Simulation summary

hydroxylated monoclinic ZrO2(-111), with 4.5 bridging OH per nm², surface Zr atom (bonded to 6 O, and to I of the adsorbate; 1.5 Å below the adsorbate-free surface's top heavy atom) beside intact adsorbed SiH2I2, coverage 0.75 per nm²
functional: PBEsol ΔSCF on r2SCAN+rVV10 geometries
remark: its lab check passed, but had no case like this; at best metastable, as a reacted form is lower; a bond of the surface opens; less sure for a transition metal in a compound
core-level Zr 3d5/2 binding-energy shift (relative to the substrate's own line): 0.06 eV